Computed values

HSE06-D3(BJ)//r2SCAN+rVV10 with a ωB97M-V cluster correction run on α-cristobalite SiO2(101) with 4.9 single silanols per nm², reaction O-InMe2* + glycol → O-InMe(OCH2CH2OH)* + CH4 (co-reactant's ligand exchange; following O-H* + InMe3 → O-InMe2* + CH4; the grafted In is bonded to one O and one OH of the surface), 1.63 nm² cell (remark: not checked against measurements; includes a rearrangement of the surface) finished: reactant Ead (negative for exothermic adsorption) = -1.12 eV